DFT results

Pd₃VHfTe₁₀ in #1, neutral v(Te) center (site 7 of 10), 30-atom cell
functional: PBEsol
average displacement of first-nearest-neighbor atoms away from the defect site: 0.348 Å
maximum change in position of a host atom: 0.469 Å

MnBaS₂O₈ in #150, neutral V(O) center (3-fold site), 36-atom cell
functional: r2SCAN
average displacement of first-nearest-neighbor atoms away from the defect site: -0.218 Å
maximum change in position of a host atom: 0.785 Å

ZrSnO₃ in #148, neutral V(Sn) center, 40-atom cell
functional: r²SCAN+rVV10
average displacement of first-nearest-neighbor atoms away from the defect site: 0.282 Å
maximum change in position of a host atom: 0.405 Å

Pd₄La₃ in #148, neutral V(Pd) center (site 1 of 3), 28-atom cell
functional: r2SCAN
average displacement of first-nearest-neighbor atoms away from the defect site: -0.002 Å
maximum change in position of a host atom: 0.092 Å

Re2SeTe3 in P-1, neutral Re-on-Se antisite, 36-atom cell
functional: r²SCAN+rVV10
average displacement of first-nearest-neighbor atoms away from the defect site: -0.023 Å
maximum change in position of a host atom: 0.102 Å

Zr₂BiNaO₆ in #12, neutral V(O) center (3-fold site), 30-atom cell
functional: HSE06
average displacement of first-nearest-neighbor atoms away from the defect site: 0.395 Å
maximum change in position of a host atom: 1.089 Å

Ba3MgFe2O9 in P-3m1, neutral O vacancy (next to 2 Fe), 30-atom cell
functional: r2SCAN
average displacement of first-nearest-neighbor atoms away from the defect site: 0.195 Å
maximum change in position of a host atom: 0.237 Å

ordered Cd₀.₂₅Hg₀.₇₅Se₀.₇₅Te₀.₂₅ in #160, neutral V(Se) center, 32-atom cell
functional: r2SCAN
average displacement of first-nearest-neighbor atoms away from the defect site: -0.015 Å
maximum change in position of a host atom: 0.834 Å

Zn₂Sc in #194, neutral Sc(Zn) center (12-fold site), 36-atom cell
functional: r2SCAN
average displacement of first-nearest-neighbor atoms away from the defect site: 0.066 Å
maximum change in position of a host atom: 0.097 Å

Ta₂CN in #36, neutral V(Ta) center, 32-atom cell
functional: r2SCAN
average displacement of first-nearest-neighbor atoms away from the defect site: 0.157 Å
maximum change in position of a host atom: 0.211 Å

Ga₃In₃AsSb₅ in #156, neutral V(In) center (site 3 of 3), 36-atom cell
functional: r2SCAN
average displacement of first-nearest-neighbor atoms away from the defect site: -0.474 Å
maximum change in position of a host atom: 0.495 Å

Zr3AlCN in P-3m1, neutral Zr vacancy (next to 3 C), 36-atom cell
functional: PBEsol
average displacement of first-nearest-neighbor atoms away from the defect site: 0.124 Å
maximum change in position of a host atom: 0.134 Å

AuSr₆N in #12, neutral V(N) center, 32-atom cell
functional: r2SCAN
average displacement of first-nearest-neighbor atoms away from the defect site: 0.338 Å
maximum change in position of a host atom: 0.404 Å

Ga₃Cu₁₁ in #6, neutral V(Cu) center (site 4 of 6), 28-atom cell
functional: r2SCAN
average displacement of first-nearest-neighbor atoms away from the defect site: -0.022 Å
maximum change in position of a host atom: 0.091 Å

Al₂Ga₂NP₃ in #160, neutral V(P) center (next to 1 Al and 3 Ga), 32-atom cell
functional: r2SCAN
average displacement of first-nearest-neighbor atoms away from the defect site: -0.144 Å
maximum change in position of a host atom: 0.225 Å

RuV₃ in #225, neutral v(Ru) center, 32-atom cell
functional: r2SCAN
average displacement of first-nearest-neighbor atoms away from the defect site: -0.073 Å
maximum change in position of a host atom: 0.073 Å

BiInMg₁₄ in #187, neutral V(Mg) center (next to 12 Mg), 48-atom cell
functional: r2SCAN
average displacement of first-nearest-neighbor atoms away from the defect site: -0.015 Å
maximum change in position of a host atom: 0.040 Å

FeYC in #131, neutral V(Y) center, 24-atom cell
functional: r2SCAN
average displacement of first-nearest-neighbor atoms away from the defect site: 0.050 Å
maximum change in position of a host atom: 0.379 Å

Ni₃Sc₃Mg₂ in #193, neutral Sc(Mg) center, 32-atom cell
functional: r2SCAN
average displacement of first-nearest-neighbor atoms away from the defect site: -0.030 Å
maximum change in position of a host atom: 0.063 Å

Ga₃Sc₉O₂ in #164, neutral V(Sc) center (14-fold site), 28-atom cell
functional: r2SCAN
average displacement of first-nearest-neighbor atoms away from the defect site: 0.073 Å
maximum change in position of a host atom: 0.284 Å

Zn₇S₆Se in #160, neutral V(S) center (site 2 of 6), 42-atom cell
functional: HSE06
average displacement of first-nearest-neighbor atoms away from the defect site: -0.229 Å
maximum change in position of a host atom: 0.495 Å

PdYAs₂ in #12, neutral V(As) center (4-fold site), 32-atom cell
functional: r2SCAN
average displacement of first-nearest-neighbor atoms away from the defect site: -0.154 Å
maximum change in position of a host atom: 0.201 Å

Ta4WC2N3 in Cm, neutral C-on-N antisite (site 1 of 3), 30-atom cell
functional: r2SCAN
average displacement of first-nearest-neighbor atoms away from the defect site: -0.004 Å
maximum change in position of a host atom: 0.012 Å

GaIn₂P₃ in #25, neutral V(In) center (site 1 of 3), 24-atom cell
functional: PBEsol
average displacement of first-nearest-neighbor atoms away from the defect site: -0.276 Å
maximum change in position of a host atom: 0.398 Å

Ge₂Si in #157, neutral V(Si) center, 36-atom cell
functional: r2SCAN
average displacement of first-nearest-neighbor atoms away from the defect site: -0.175 Å
maximum change in position of a host atom: 0.214 Å

USiSe in #139, neutral V(Si) center, 30-atom cell
functional: PBEsol
average displacement of first-nearest-neighbor atoms away from the defect site: 0.054 Å
maximum change in position of a host atom: 0.092 Å

HfSnPtS6 in P3m1, neutral S vacancy (site 1 of 6), 36-atom cell
functional: r²SCAN+D3(BJ)
average displacement of first-nearest-neighbor atoms away from the defect site: 0.016 Å
maximum change in position of a host atom: 0.061 Å

LaIr2Ge2 in P4/nmm, neutral Ge vacancy (4-fold site), 30-atom cell
functional: r2SCAN
average displacement of first-nearest-neighbor atoms away from the defect site: -0.037 Å
maximum change in position of a host atom: 0.114 Å

V₃MgO₄F₄ in #6, neutral v(V) center (next to 6 O), 24-atom cell
functional: r2SCAN
average displacement of first-nearest-neighbor atoms away from the defect site: 0.180 Å
maximum change in position of a host atom: 0.248 Å

Hf3AuCu2Zn3 in P31m, neutral Cu vacancy, 27-atom cell
functional: r2SCAN
average displacement of first-nearest-neighbor atoms away from the defect site: -0.042 Å
maximum change in position of a host atom: 0.078 Å

Pb6S2SeTe3 in C2/m, neutral S vacancy, 36-atom cell
functional: r2SCAN
average displacement of first-nearest-neighbor atoms away from the defect site: -0.018 Å
maximum change in position of a host atom: 0.252 Å

NaZr2TiF11 in C2/m, neutral F vacancy (site 2 of 5), 30-atom cell
functional: r2SCAN
average displacement of first-nearest-neighbor atoms away from the defect site: -0.078 Å
maximum change in position of a host atom: 0.197 Å